{"formula": "CaO₈ThV₂", "sg": "I-4m2, tetragonal", "xc": "r2SCAN+U", "bulk modulus [GPa]": 122}
{"formula": "1T-moly disulfide", "case": "(01-11)-oriented surface", "xc": "r2SCAN+rVV10", "remark": "perhaps lowered by a distortion", "surface energy [J/m2]": 0.30}
{"formula": "Mg₁₁Sc", "sg": "P-62m, hexagonal", "case": "nonmagnetic calculation", "xc": "r²SCAN", "density [g/cm³]": 1.90, "cohesive energy [eV/atom]": 1.90, "states at Fermi level [per eV per atom]": 0.471}
{"formula": "Ba₂BrSb", "sg": "Fd-3m, cubic", "xc": "r2SCAN+rVV10", "shear modulus [GPa]": 14, "Young's modulus [GPa]": 34}
{"formula": "BGaGe₂O₁₂Si₂Tl₂", "sg": "C2/c, monoclinic", "xc": "Boltzmann equation in r2SCAN", "mean width of the phonons, as a share of their frequency, in r2SCAN at 300 K [%]": 8.6}
{"formula": "Tl2Sb2O(PO4)2", "sg": "P21212", "case": "(100) surface", "xc": "r²SCAN", "ionization energy [eV]": 6.04}
{"formula": "N₅Zr₄", "sg": "C2/m, monoclinic", "case": "(31-2)-oriented surface", "xc": "GGA-PBEsol", "surface energy [J/m2]": 1.36}
{"formula": "InMoTe₃", "sg": "Pm, monoclinic", "xc": "HSE", "theoretical band gap [eV]": 1.05}
{"formula": "Ag₂CdGeSe₄", "sg": "I-4, tetragonal", "xc": "r2SCAN with the gap of HSE06, with independent particles", "film's extinction coefficient k at 248 nm": 1.25, "film's refractive index n at 248 nm": 2.64}
{"formula": "InSCl", "sg": "P3m1", "xc": "r2SCAN+rVV10", "net magnetic moment [μB/atom]": 0.00}
{"formula": "Rb4Cd7In3Sb13", "sg": "R3m", "xc": "r2SCAN+rVV10", "density [g/cm³]": 5.70, "energy above competing phases [meV/atom]": -16, "cohesive energy [eV/atom]": 2.42}
{"formula": "ordered CaGe₀.₂₅Si₀.₇₅N₂", "sg": "P-4, tetragonal", "xc": "r²SCAN", "volume [Å³/atom]": 12.3}
{"formula": "AsCuTe", "sg": "Pnma, orthorhombic", "xc": "HSE", "formation energy [eV/atom]": -0.11}
{"formula": "OsGaAl", "sg": "P3112", "xc": "HSEsol", "formation energy [eV/atom]": -0.51}
{"formula": "LiCuS", "sg": "F-43m", "xc": "r2SCAN+D4", "net magnetic moment [μB/atom]": 0.00}
{"formula": "Re2C", "sg": "P63/mmc", "xc": "r²SCAN", "shear modulus [GPa]": 282, "Young's modulus [GPa]": 693}
{"formula": "B₁₂Ge₂Mg", "sg": "Imma, orthorhombic", "xc": "r2SCAN+rVV10", "bulk modulus [GPa]": 170}
{"formula": "AlMg₃N₃", "sg": "R3m, rhombohedral", "xc": "r²SCAN", "shear modulus [GPa]": 88, "Young's modulus [GPa]": 217}
{"formula": "CdCu₂Se₂SiTe₂", "sg": "Fmm2, orthorhombic", "case": "(113)-oriented surface", "xc": "r2SCAN+rVV10", "surface energy [J/m2]": 0.52}
{"formula": "CrNaO₆Se₂", "sg": "P3, trigonal", "xc": "r2SCAN+U", "density [g/cm³]": 3.71}
{"formula": "AlLiMg₂S₄", "sg": "I-4, tetragonal", "case": "(103)-oriented surface", "xc": "r²SCAN", "surface energy [J/m2]": 0.81}
{"formula": "Au₃Mg₂MnSb₃", "sg": "I-4m2, tetragonal", "xc": "r²SCAN", "volume [Å³/atom]": 22.4}
{"formula": "PtS₄Sn", "sg": "P2/m, monoclinic", "case": "temperature: 300", "xc": "Boltzmann equation in r2SCAN+rVV10", "mean lattice thermal conductivity in r2SCAN with dispersion forces at 300 K [W/(m K)]": 26.2, "lattice thermal conductivity in its worst direction at 300 K by the Boltzmann equation in r2SCAN [W/(m K)]": 2.06, "ratio of the best direction's lattice thermal conductivity to the worst's at 300 K by the Boltzmann equation in r2SCAN": 19.91, "mean width of the phonons, as a share of their frequency, at 300 K by the Boltzmann equation in r2SCAN [%]": 0.70, "share of the lattice thermal conductivity that is tunnelling between modes at 300 K by the Boltzmann equation in r2SCAN [%]": 0.00}
{"formula": "N₇Ti₈", "sg": "Fm-3m, cubic", "xc": "r²SCAN", "phonon-limited resistivity at 300 K along the best direction in r2SCAN [μΩ cm]": 51.17, "ratio of the highest to the lowest resistivity by direction in r2SCAN": 1.00, "phonon-limited resistivity at 77 K by Ziman's formula [μΩ cm]": 3.53, "rise of the phonon-limited resistivity with temperature at 300 K in r2SCAN [% per K]": 0.449, "Drude lifetime of the electrons at 300 K in r2SCAN [fs]": 5.4, "plasma energy in r2SCAN [eV]": 4.23}